First-principles data

Crystal & System & Functional & Remark & Result \\
\hline
Ta₃B₂(110)/MgBr₂(0001) interface & - & r2SCAN+rVV10 & this method failed a lab check: work of separation & ideal work of separation (W_sep) 0.34 J m⁻² \\
HfGe₂(010)/SiC(110) [F-43m] interface & - & r2SCAN+rVV10 & this method failed a lab check: work of separation & ideal work of separation (W_sep) 2.45 J m⁻² \\
YIn₃/Si(100) & - & r2SCAN & - & interfacial energy 0.69 J m⁻² \\
Cs(100)/TiO₂(112) [I4₁/amd] interface & - & r2SCAN+rVV10 with HSE06 band edges & this method failed a lab check: a barrier's change between two metals on one substrate & Schottky barrier Φn 0.13 eV; Schottky barrier Φp 3.46 eV \\
F-43m NiMnSb(111) on P-3m1 BaMg2P2(0001) & - & r2SCAN+rVV10 & - & minimum interfacial distance 2.49 Å; interface dipole 0.22 eV \\
Hf₅Si₃/Ge(111) & - & r2SCAN & - & interfacial energy 0.53 J m⁻² \\
In in place of Si at the interface of ZrSi2(010) on Si(001) & 1.69×10¹⁴ per cm² & HSE06 & an idealized interface; the same calculation in r2SCAN failed its lab check & electron SBH 0.43 eV; p-type SBH 0.72 eV \\
BaPd(010)/ZnSe(100) interface & - & r2SCAN+rVV10 & this method failed a lab check: work of separation & ideal work of separation (W_sep) 1.27 J m⁻² \\